Computed values

[r2SCAN] Al6Re (Cmcm), interstitial O next to a vacancy of Al, vacancy on the 8f Al site, in a hole beside the vacant site (remark: not checked against measurements): formation energy relative to that of another arrangement of the same pair = -0.10 eV, formation energy relative to the most stable O site in the extreme Al-rich limit, where a native defect has zero formation energy = 1.50 eV, formation energy relative to the most stable O site in the extreme Re-rich limit, where a native defect has zero formation energy = 1.05 eV, formation energy above that of the most favorable O site, for chemical potentials at the middle of their allowed range = 1.27 eV
[G0W0 from r2SCAN + r2SCAN relaxation energies] rutile germanium oxide, Pt interstitial (Pt_i) (remark: a lower state may be missing; spin-orbit coupling matters here, and is left out; less sure for a partly filled d or f shell; a charge may not be stable; the host's gap may be too narrow; not converged with the cell's size; not checked against measurements): ε(2+/+) − Ev = 3.39 eV, ε(+/0) − Ev = 3.12 eV
[LAK with a full core hole on r2SCAN geometries] amorphous oxide with a metal composition of In:Ga:Zn = 1:3:6, O atom (neighbours Ga at 1.84 Å (which has 4 O), Ga at 1.89 Å (4 O), Zn at 2.01 Å (5 O)), quenched structure 5, no defects, broadening of 1 eV, energy axis shifted so the ZnO peak matches experiment (remark: such values missed their lab check; a learned potential made the glass): E_onset (O K-edge, σ = 0.25 Mb) = 532.19 eV, absorption-weighted mean photon energy ⟨E⟩ at the O K edge from 528 to 548 eV = 538.54 eV, energy of the 1st of 3 peaks in the oxygen K-edge X-ray absorption spectrum = 536.2 eV, position of the 2nd of 3 oxygen K-edge absorption peaks = 537.9 eV, E_peak (O K-edge absorption, peak 3 of 3) = 542.2 eV
[rev-vdW-DF2] Ni(111) (clean surface), ordered monolayer of the phosphonic acid C18H39O3P (R-PO(OH)2 → RPO3* + H2, R = octadecyl), grafting density 3.85 molecules/nm², 1 per simulation cell (remark: this kind of calculation missed its lab check): monolayer thickness (top atom of the uncoated surface to top atom of the molecules, excluding H) = 18.8 angstrom
[r2SCAN-D4//ωB97X-D3(BJ)] the gas-phase dissociative electron attachment e⁻ + RuH(hfac)(CO)2 → RuH(CO)2⁻ + hfac, hfac: hexafluoroacetylacetonato (remark: not checked against measurements): 0 K thermochemical threshold energy = 3.07 eV
[LC-ωPBE-D3(BJ)/SMD//B3LYP-D4] the aqueous cleavage of the Si-Sb bond of SiF3-SbH2 (a cluster model of antimony-doped silicon) by HF, 3 further explicit waters, etchant at 1 mol/L, an alternative to the lowest path found, associative path (remark: this method missed its lab check): ΔG‡(25 °C, largest rise from reactants or any earlier minimum) = 60.0 kJ mol⁻¹
[r2SCAN] chlorine substituting for cobalt at the Σ3 (112)[1-10] symmetric tilt grain boundary in fluorite CoSi2, solute concentration at the boundary of 1 atom/1.04 nm² (remark: not checked against measurements): energy of the solute at its most stable segregation site minus that on a substitutional site in bulk CoSi2 = -0.38 eV
[r2SCAN+rVV10] bare AlN (10-10) substrate, surface N atom (bonded to 2 Al, and to Ti of the adsorbate; 0.3 Å above the adsorbate-free surface's top heavy atom) beside the adsorbed product of the step TiCl4 → TiCl3* + Cl*, surface concentration Γ = 1.08 nm⁻² (remark: the product may have lower forms): length of the shortest nitrogen–aluminum bond = 1.90 angstrom, largest bonded N–Al distance = 1.95 angstrom, length of the N-Ti bond to the adsorbed species = 1.78 angstrom
[PBEsol ΔSCF on r2SCAN+rVV10 geometries] α-cristobalite SiO2(101) with 4.9 single silanols per nm², C atom (in C4H12NO3Si; bonded to H, N, O and C) of the adsorbed product of the step O-SiH2(NEt2)* + O3 → O-SiH2(NEtCHMe-OOOH)* (earlier: SiH2(NEt2)2 binds at O-H and loses NEt2 as HNEt2), coverage 0.61 per nm² (remark: not checked against measurements; the product may have lower forms): C 1s core-level shift (CLS) vs. gas-phase BDEAS C bonded to 2 H, N and C = 1.82 eV
[r2SCAN (VASP)] cubic boron phosphide (F-43m), Zr substituting for B at the (111) coherent twin boundary, rotation-type twin, net charge +1, vs. the equivalent bulk site on whichever side of the polar fault is lower in energy (remark: not checked against measurements; uncertain by about 0.005 eV from the potential step across the fault): E_site (hexagonal stacking, 1.0 Å from the fault midplane toward the anion face) = 0.239 eV, site energy at 1.6 Å from the fault center toward the cation face (cubic stacking) = -0.081 eV, E_site (cubic stacking, 3.6 Å from the fault midplane toward the anion face) = 0.146 eV, site energy at 4.3 Å from the fault center toward the cation face (cubic stacking) = 0.079 eV, site energy at 6.9 Å from the fault center toward the cation face (cubic stacking) = 0.048 eV
[r2SCAN+rVV10] adsorbed N atom on the bare (111) surface of silver, at an adsorbate coverage of 0.87 per square nanometre: total Bader charge summed over the adsorbate atoms, net of nuclear charge = -0.83 e, Φ(with adsorbate) − Φ(without adsorbate) = 0.29 eV, absolute net spin population of the adsorbate from Hirshfeld analysis = 0.00 μ_B
[r2SCAN] hafnon (hafnium orthosilicate), Cu atom occupying a Hf lattice site (CuHf), spin magnetic moments of 4 and 3 μB in charge states +1 and 0, respectively (remark: the same atoms are lower as another defect; the spin is unsure; one charge would lose its carrier to a band; from an extrapolated curve; such barriers missed their lab check, and real ones can be far lower): non-radiative hole-capture barrier by Marcus theory, starting from charge state 0 = 0.14 eV